Simulation summary

trigonal Pt$_3$TeSe$_5$ (P31m) (-1.5% uniaxial strain parallel to [11$\bar{2}$0]) was studied in rev-vdW-DF2, where its volume equals 21 Å³ per atom.
monoclinic KRbH$_4$N$_2$ (Pm) (+1.5% uniaxial strain parallel to [100]) was studied in PET-OMAD-S (machine-learned potential), where its volume equals 14 Å³ per atom.
Within GGA-PBE, orthorhombic SiGeC$_{14}$ (Imm2) ((100) biaxial strain, ε = +0.75%) is found to have a volume of 7 Å³ per atom.
tetragonal SeMoS$_6$ (P4/mmm) (under an applied pressure of 4 GPa) was studied in PET-OMat-S (machine-learned potential), where its volume equals 25 Å³ per atom.
Within PET-OMAD-S (machine-learned potential), triclinic W$_3$Mo intermetallic (P$\bar{1}$) is found to have a volume of 16 Å³ per atom.
Within GGA-PBE, monoclinic hafnium tin oxide HfSn$_3$O$_8$ (P2/m) ((001) biaxial strain, ε = +1.2%) is found to have a volume of 13 Å³ per atom.
orthorhombic indium chromium gallium oxide InCr$_3$Ga$_2$O$_9$ (Cmcm) was studied in PBE+U, where its volume equals 11 Å³ per atom.
tetragonal europium barium titanium oxide EuBaTi$_2$O$_6$ (P4/mmm) was studied in MACE-MPA-0 (machine-learned potential), where its volume equals 13 Å³ per atom.
Within GGA-PBEsol, YGaAl2N4 (C2/m) (+1% uniaxial strain along [100]) is found to have a volume of 10 Å³ per atom.
cubic Sn$_4$SeS$_3$ (Pm$\bar{3}$m) was studied in revTPSS, where its volume equals 25 Å³ per atom.
Within PET-OMat-S (machine-learned potential), tetragonal HfSi$_5$N$_8$ (I$\bar{4}$) is found to have a volume of 11 Å³ per atom.
Within MACE-MPA-0 (machine-learned potential), tetragonal scandium barium bismuth oxide ScBa$_2$BiO$_6$ (P4/mmm) (ordering with P4/mmm symmetry, 33% of pairs unlike) is found to have a volume of 16 Å³ per atom.